compound, symmetry, system, functional, substitutional energy [eV]
Hg2Zn4STe5, P1, "Cu substituting for Zn (site 4 of 4), 1 in 12", HSE06 hybrid DFT, 1.57
beta1-AlCu3, Fm-3m, "Ir_Al, 1-in-8 replacement", r2SCAN meta-GGA, 1.29
RhLaSi, P213, "Ge_Si, 1-in-8 replacement", MACE-MPA-0 (machine-learned potential), 0.31
β-Ga2Se3, -, "Bi_Se (site 2 of 3), 1-in-30 replacement", DFT (PBEsol), 1.80